DFT results

DFT-HSE06 run on m-ZrO2, hafnium-oxygen pair (Hf_{Zr}–O_{i}), charge +1, spin 1/2, about C1 symmetry, nucleus: Zr with 8 O at 2.10 to 2.30 Å, 2.19 Å from the atom with the most spin (remark: this charge is never the stable one; the isotropic part is numerically unsure by about 3 MHz; the isotropic part lacks core polarization) finished: isotropic hyperfine parameter a for zirconium-91 = 9.66 MHz